Computed values

Ru2CoAl3 (P-3m1) by rSCAN → formation energy per atom -0.67 eV/atom
Co$_3$Ni$_2$Ag (P4/mmm) by r²SCAN+rVV10 → formation energy per atom 0.18 eV/atom
Al$_2$CuZr (Cmcm) by DFT-PBEsol → formation energy per atom -0.42 eV/atom
Sn$_4$SrSe$_5$ (Immm) by LAK (remark: doubtful: it includes the strain energy of another functional's geometry) → formation energy per atom -0.68 eV/atom